{"compound": "Mn4ZnC2As", "space_group": "P-6m2", "method": "r2SCAN", "E_f [eV atom⁻¹]": -0.05}
{"compound": "monoclinic KHS₂O₇", "space_group": "P2₁/c, monoclinic", "method": "HSE06", "computed minimum vertical gap between the valence and conduction bands [eV]": 7.60, "computed electronic band gap E_g with SOC included [eV]": 7.58}